Calculated properties

We ran rev-vdW-DF2 on the Ir_Al defect in the topmost plane of the Al-terminated (100) surface of RuAl and found that its h_Ir above the clean-surface top atomic plane is 0.24 Å, its off-center displacement of Ir is 0.24 Å, its nearest-neighbor Ir–Ru distance is 2.63 Å, its nearest-neighbor Ir–Al distance is 2.84 Å, its Bader charge of the iridium atom is -0.95 e and its largest shift in a host atom's position is 0.19 Å.